Calculated properties

an isolated pair of neutral As and Y atoms, lowest electronic state found, spin-unrestricted | scalar-relativistic MP2 (remark: unlike r2SCAN's) | net number of unpaired spins (1.3 Å apart): 0.00
rearranged form of hydroxylated hexagonal La2O3(0001), with OH, after adsorbing 3.3 HCl per nm², removal of one surface atom as H2O(g), 1.20 nm² cell | HSE06//r2SCAN+rVV10 (remark: not checked against measurements; a rebuilt layer, which a real surface needn't reach; an upper bound) | removal energy (at the easiest site found, with any ligands taken from the surface): 1.29 eV
gas-phase dissociative electron attachment e⁻ + InMe(NHtBu) → InMe⁻ + NHtBu | ωB97M-V//ωB97X-D3(BJ) (remark: not checked against measurements) | thermochemical threshold energy at 0 K: 1.27 eV
B-ditantalum pentoxide [C2/c, monoclinic], nitrogen replacing oxygen (N(O)), occupying 8f with 2 Ta neighbours at an average 1.92 Å | r2SCAN with HSE06 band edges (remark: this method missed its lab check on levels) | zero phonon line (electron capture at charge 0): 2.80 eV | relaxation energy (electron capture at charge 0): 1.06 eV | mean phonon energy (electron capture at charge 0): 60 meV | lower bound on the Huang Rhys factor (electron capture at charge 0): 17.8 | classical barrier to nonradiative capture (electron capture at charge 0): 0.71 eV | emission width at 300 K (electron capture at charge 0): 0.66 eV
Si2N2O [Cmc21], Fe on Si's site, charge 0, spin 2, about C1 symmetry, nucleus: Si with 1 O at 1.61 Å and 3 N at 1.72 to 1.73 Å, 3.01 Å from the atom with the most spin | PBEsol on HSE06 geometries (remark: the isotropic part lacks core polarization) | isotropic ²⁹Si hyperfine coupling a: -7.46 MHz | axial ²⁹Si hyperfine coupling b (A∥ = a + 2b): -0.86 MHz
tetragonal rutile tin(IV) oxide, palladium replacing tin (Pd(Sn)) | r2SCAN with HSE06 band edges (remark: a further charge may be stable) | highest stable charge: 1 e | lowest stable charge: 0.00 e
polar o-phase (Pca21) Hf0.5Zr0.5O2 (010) film with 4 layers of metal ions and vacuum on both sides, polarization along c, alternating Hf and Zr planes, 2 O per 27 Å² cell on each surface replaced by 2 F each | PBEsol on r2SCAN+rVV10 geometries (remark: not checked against measurements) | energy of the crystal that it was cut from relative to the bulk monoclinic (P21/c) phase: 55.2 meV per cation
indium gallium zinc oxide [P2/m, monoclinic], nitrogen–silicon complex (N(O)–Si(Ga)), Ga and Zn ordered in rows, charge +2, on the O site with 2 Ga at 1.90 Å and 2 Zn at 1.99 to 2.34 Å, atom: Si with 4 O at 1.64 to 1.82 Å and 1 N at 1.74 Å, part of the defect | HSE06 ΔSCF on r2SCAN geometries (remark: such values missed their lab check; the frozen core may make Si's shifts 10 to 20% too large) | core-level Si 2p binding-energy shift (relative to Si on Ga's site at charge +1): 0.26 eV
I loss from cyclo[CH(SiI2)CHCHCHCH]* to the surface, giving cyclo[CH(SiI)CHCHCHCH]* + I*, on Co/Si-terminated CoSi(100) | harmonic transition-state theory on RPBE//rev-vdW-DF2 | log10 of the backward rate constant in s⁻¹ (300 °C, per site at unit coverages): 8.3
diamond cubic elemental silicon, rhenium at an interstitial site (Re(i)), charge -1, spin 1, about Td symmetry, nucleus: Si with 4 Si at 2.31 to 2.35 Å, 4.76 Å from the atom with the most spin, mean of 4 alike | PBEsol on HSE06 geometries (remark: sensitive to the k-mesh) | net spin on the atom (in its Voronoi cell): 0.017 electrons
SiN(CH3)2(ads) → N(CH3)2(ads) + Si(ads) on Si-terminated NbSi2(10-12) | rev-vdW-DF2 (remark: not checked against measurements) | reaction energy (each species adsorbed separately): -0.16 eV
an isolated pair of neutral Cl and Cr atoms, lowest electronic state found, classical scattering by the repulsive part of the potential, Cr striking Cl at rest, by laboratory energy | scalar-relativistic r2SCAN (remark: not checked against measurements) | nuclear stopping cross section (at 247 eV): 374 eV Å² | nuclear stopping cross section (at 740 eV): 664 eV Å² | nuclear stopping cross section (at 2467 eV): 1100 eV Å² | nuclear stopping cross section (at 7400 eV): 1500 eV Å²
titanium [P63/mmc, hexagonal], nitrogen at an interstitial site (N(i)), lowest-energy site, N coordinated by 6 Ti, N from NH3 with H2 released | RPBE on rescaled r2SCAN geometries (remark: the same calculation in r2SCAN missed its lab check on heats of solution) | solution energy (without zero-point energy): -2.57 eV | solution energy (with zero-point energy from r2SCAN): -2.97 eV
CH3C(CH)CHC(CH2)CH3* + O* → CH3C(C)CHC(CH2)CH3* + OH* on Ru(0001) | r2SCAN+rVV10//rev-vdW-DF2 (remark: not checked against measurements) | reaction energy (each species adsorbed separately): 0.34 eV
amorphous SiO2 with 4.1 F per nm², band of the symmetric Si-F stretch of F bonded to Si (one mode per cell), 1.5 nm² cell | DFT (PBEsol) (remark: one small patch, and a learned potential made the glass) | mean length of the stretching bonds: 1.585 Å
BuOH adsorbed on bare Co(0001), intact molecule, surface coverage 1.19 nm^-2 | r2SCAN+rVV10 (remark: this method missed its lab check) | adsorption energy (negative if bound): -1.00 eV
m-zirconium(IV) oxide, copper replacing zirconium (Cu(Zr)), charge +1, spin 1, about C1 symmetry, nucleus: O with 3 Zr at 2.04 to 2.19 Å, 2.85 Å from the atom with the most spin | PBEsol on HSE06 geometries (remark: a lower, rearranged state exists) | isotropic ¹⁷O hyperfine coupling a: -1.01 MHz | axial ¹⁷O hyperfine coupling b (A∥ = a + 2b): -3.58 MHz | quadrupole coupling eQVzz/h of ¹⁷O: 1.24 MHz | net spin on the atom (in its Voronoi cell): 0.045 electrons
intermediate of the gas-phase ligand exchange TiBr4 + Al(N(CH3)2)3 → Ti(N(CH3)2)Br3 + Al(N(CH3)2)2Br, in the singlet state, with the new bonds and those yet to be cleaved | ωB97X-D3(BJ) | entropy at 298 K and 1 bar relative to the separated reactants: -186.2 J/(mol K) | total Hirshfeld charge on the first reactant's atoms: -0.06 e
4H-SiC [P63mc], Cu on C's site, 4H polytype, quasi-cubic (k) C site, charge +3, Cu relaxed off the site, no free-carrier scattering, 1e20 defects/cm³, averaged over directions | PBEsol (partly with r2SCAN force constants) + T-matrix and Boltzmann transport (remark: the same calculation in r2SCAN missed its lab check on dopants that give free carriers; the defect's scattering is probably a little low; may not be converged in the phonon mesh; from a small supercell, whose images affect the defect strongly) | reduction of the lattice thermal conductivity at 300 K: 69 % | added thermal resistivity at 300 K: 5.1 m K/kW
surface reaction CH3(a) → CH2(a) + H(a) on Mo(110) with CH3 preadsorbed at 5.3 nm⁻², in-plane cell area 1.12 nm² | harmonic transition-state theory on r2SCAN+rVV10//rev-vdW-DF2 (remark: the same calculation in rev-vdW-DF2 missed its lab check on clean surfaces' barriers) | log10 of the forward rate constant in s⁻¹ (200 °C): 8.6 | log10 of the forward rate constant in s⁻¹ (300 °C): 9.4 | log10 of the forward rate constant in s⁻¹ (400 °C): 9.9
5-layer stack of WS2 in AbA BaB AcA CaC AcA stacking, stacking sequence read from the bottom up, capital letters denote anions | DFT-LDA (remark: not checked against measurements) | valence band maximum relative to the vacuum above: -5.310 eV | conduction band minimum relative to the vacuum above: -4.379 eV
reaction BBr3(g) + SiH4(g) → BBr2SiH3(g) + HBr(g) | transition-state theory with Eckart tunneling on PBE0-D3(BJ)//ωB97X-D3(BJ) (remark: not checked against measurements) | log10 of the rate constant in cm³ molecule⁻¹ s⁻¹ (100 °C, high-pressure limit): -30.7 | log10 of the rate constant in cm³ molecule⁻¹ s⁻¹ (200 °C, high-pressure limit): -26.9 | log10 of the rate constant in cm³ molecule⁻¹ s⁻¹ (300 °C, high-pressure limit): -24.3 | log10 of the rate constant in cm³ molecule⁻¹ s⁻¹ (400 °C, high-pressure limit): -22.5
the gas-phase reaction WCl(OH)5 → W(OH)5 + Cl | a collision-limit estimate on ωB97M(2)//PBE0-D3(BJ) (remark: not checked against measurements) | log10 of an upper bound on the high-pressure rate constant in s⁻¹ (200 °C): -13.7 | log10 of an upper bound on the high-pressure rate constant in s⁻¹ (300 °C): -8.4 | log10 of an upper bound on the high-pressure rate constant in s⁻¹ (400 °C): -4.7
a-InGaZnO (In:Ga:Zn = 2:1:3), nearest metal to an H on metal at interstitial H (charge -1) | LAK ΔSCF on r2SCAN geometries (remark: not checked against measurements; a learned potential made the glass; without the cell's charged background, about 0.2 eV higher per unit of positive charge; some sites aren't minima in HSE06; most sites probably have a lower form) | core-level Zn 2p binding-energy shift (relative to its element's mean in the defect-free film, mean over 4 sites where that is Zn): 0.14 eV | core-level Zn 2p binding-energy shift (relative to its element's mean in the defect-free film, lowest of 4 sites where that is Zn): -0.39 eV | core-level Zn 2p binding-energy shift (relative to its element's mean in the defect-free film, highest of 4 sites where that is Zn): 0.66 eV
a-InGaZnO (In:Ga:Zn = 5:1:6), In atom (bonded to 5 O at 2.09 to 2.36 Å), undefected host, quenched structure no. 3 | HSE06 on r2SCAN geometries (remark: such values missed their lab check, which had only other elements; a learned potential made the glass) | quadrupole coupling C_Q of ¹¹⁵In: 227 MHz
adsorbed NH3 on Al/Ir-terminated IrAl(110) | RPBE//rev-vdW-DF2 (remark: the same calculation in rev-vdW-DF2 missed its lab check on binding energies) | harmonic free energy of adsorption at 10 Pa (200 °C): 0.66 eV | harmonic free energy of adsorption at 10 Pa (300 °C): 0.88 eV | harmonic free energy of adsorption at 10 Pa (400 °C): 1.10 eV
amorphous In-Ga mixed oxide with a molar In-to-Ga ratio of 1:2, In atom (with a share of the trapped electrons; neighbours O at 2.11, 2.17, 2.19, 2.24 and 2.27 Å; nearest metal In at 2.75 Å; 6.0 Å from the defect) at an O vacancy holding one H (charge -1; as H on metal; the missing O was bonded to 4 Ga; nearest metals Ga at 1.7 Å, Ga at 2.0 Å, Ga at 2.2 Å, Ga at 2.2 Å and Ga at 3.3 Å) | LAK ΔSCF on r2SCAN geometries (remark: not checked against measurements; a learned potential made the glass; it may ionize in a larger cell; metals trap two of the electrons, and in HSE06 such forms are almost never as stable as charge +1; without the cell's charged background, about 0.2 eV higher per unit of positive charge) | core-level In 3d binding-energy shift (relative to its element's mean in the defect-free film): -1.05 eV
gas-phase dissociative ionization e⁻ + PH2(OSiMe3) → PH2⁺ + OSiMe3 + 2 e⁻ | B2GP-PLYP-D3(BJ)//ωB97X-D3(BJ) (remark: not checked against measurements) | thermochemical threshold energy at 0 K: 13.77 eV
free-standing monolayer 1H-WSe2 with one Se vacancy in the upper face, in a periodic sheet of 80 atoms | HSE06+rVV10 on r2SCAN+rVV10 geometries | highest filled level relative to the vacuum (upper face): -5.60 eV | lowest empty level relative to the vacuum (upper face): -3.85 eV
the aqueous equilibrium [Ce(NH2OH)(H2O)7]³⁺ ⇌ [Ce(NH2O)(H2O)6]²⁺ + H2O + H⁺, ligand, in any protonation state: hydroxylamine | PBE0-D3(BJ)/SMD//B3LYP-D4 with no outer waters and a literature proton hydration energy (remark: the same calculation in ωB97M-V/SMD missed its lab check; the method's mean absolute error on like measurements is 4.1 log units) | pKa at 25 °C: 5.7
bare AlN(10-10) surface, C atom (in CH3; bonded to 3 H, and to Al of the surface) of reacted SiMe3(NMe2) (split into C4H12NSi (on Al and N) and CH3 (on Al)), coverage = 1.08/nm2 | PBEsol ΔSCF on r2SCAN+rVV10 geometries (remark: not checked against measurements; other products may be lower) | core-level C 1s binding-energy shift (relative to C bonded to 3 H and Si in gaseous SiMe3(NMe2)): -1.64 eV
gaseous C6H5F, name: fluorobenzene | binary-encounter-Bethe (BEB) theory on Hartree-Fock orbitals with an ωB97M-V threshold | peak total electron-impact ionization cross section: 12.6 Å²